First-principles data

Compound, Space group, Functional, Averaged LO-phonon energy ELO [meV]
Zn2GaPN4, I-4, r²SCAN, 87
rhombohedral BSeF, R3m, r2SCAN+rVV10 and r2SCAN, 80
orthorhombic BaAl2S4 (barium aluminum sulfide), Cccm, r2SCAN+rVV10 and r2SCAN, 33
MgHgZn2Se4, I-42m, r2SCAN+rVV10 and r2SCAN, 23
hexagonal Zn2Ba2As2O, P63/mmc, r²SCAN, 30
orthorhombic BiSr3P, Pnma, r2SCAN+rVV10 and r2SCAN, 17
trigonal TiHf2Ba3O9, P-3m1, r²SCAN, 74
orthorhombic CuDyBaTe3, Cmcm, r2SCAN+rVV10 and r2SCAN, 17